compound & case & theory & remark & result \\
\hline
slab model of the antipolar orthorhombic Pbca HfO2 (001) surface (free-standing, 6 cation layers) & indexing cell 10.0 × 5.2 × 5.0 Å, biaxial strain: -1.5%, adsorbates: none & r2SCAN+rVV10 & not checked against measurements; the k-mesh can miss a band edge & ionization energy averaged over both surfaces 7.03 eV; mean of the top- and bottom-surface EAs 2.95 eV; calculated energy band gap (counting any surface states) 4.1 eV \\
free-standing (010) slab of polar orthorhombic (Pca21) ZrO2 with 4 cation layers & in-plane variable-cell relaxation, area A taken as cut, bare surfaces, polar axis ∥ [001] & r2SCAN+rVV10 & the same calculation in HSE06 missed its lab check; the k-mesh can miss a band edge & depth of the bulk valence band maximum below the average of the two surface vacuum levels 7.80 eV \\
m-Hf0.5Zr0.5O2 (-111) slab in vacuum (P21/c, 5 cation layers) & alternating Hf and Zr planes, 3 H2O adsorbed per 44 Å² cell on each surface & one-shot HSE06 on r2SCAN+rVV10 orbitals and geometries & not checked against measurements; sensitive to the arrangement of H; the k-mesh can miss a band edge & ionization energy averaged over both surfaces 6.89 eV; mean of the top- and bottom-surface EAs 1.35 eV; calculated energy band gap (counting any surface states) 5.5 eV \\